{"formula": "BiPO4", "sg": "#63", "xc": "GGA-PBEsol", "frequency of the lowest Γ-point optical mode (negative values denote imaginary frequencies) [1/cm]": 11.95, "one-third of the trace of the high-frequency dielectric tensor": 4.314, "zero-frequency electronic refractive index (directional average)": 2.077}